DFT results

Formula & Space group & Case & Functional & Remark & Result \\
\hline
TiSiO4 & Cmmm & - & GGA-PBEsol & - & directionally averaged hole effective mass (harmonic mean) 1.751 m₀ \\
TiMoCS & P-6m2 & - & r2SCAN meta-GGA & - & calculated electronic band gap 0.0 eV \\
SrBaPb$_2$S$_6$ & I$\bar{4}$2m & at a pressure of 1 GPa & DFT-LDA & doubtful & electronic density of states near the Fermi level (within about 0.2 eV) 0.075 states/eV per atom \\
rhombohedral LaAlO3 & R-3c & +1.6% biaxial strain in the (0001) plane & GGA-PBE & - & strain component in the direction normal to (0001) -0.685 % \\